Simulation summary

According to PBEsol+DMFT, scandium titanium sulfide (Sc₂TiS₄) in Cmmm has a largest local d moment surviving at long times in the paramagnet of 0.623 Bohr magnetons, a largest instantaneous d-shell moment m_inst of 1.607 Bohr magnetons and a quasiparticle mass enhancement factor m*/mb of 1.493.
According to LDA, AlPO4 in P21 (+2.4% biaxial strain in the (001) plane, other dimensions held) has a theoretical lowest direct bandgap of 5.628 eV.
At the HISS level, magnesium orthogermanate (Mg₂GeO₄) in Imma shows a min. optical phonon freq. at Γ (imag. as negative) of 165.4 cm-1.
At the BEEF-vdW level, MgSeTeZn in R3m (remark: without LO-TO splitting) shows a highest-frequency Γ mode without LO–TO splitting of 251 cm-1.
According to r2SCAN+D3(BJ), Br₆Li₂Te in R3̄ has an E_form of -1.20 eV/atom.
At the MS2 level, the Pd-Ni-In compound PdNiIn₂ in P4/mmm shows a density of states N(E) averaged over approximately EF ± 0.2 eV of 0.371 states/eV per atom and a Fermi-surface average of vF of 8.290 10⁵ m/s.
At the PET-OMat-S (machine-learned potential) level, WMoNiAl in F-43m (on the lattice of TaMoNiAl) (remark: without LO-TO splitting) shows a highest-frequency Γ mode without LO–TO splitting of 281 cm-1.
According to LDA, scandium tantalum vanadium oxide (Sc₆TaVO₂) in Fm3̄m has an atomic volume of 16.0 Å³/atom.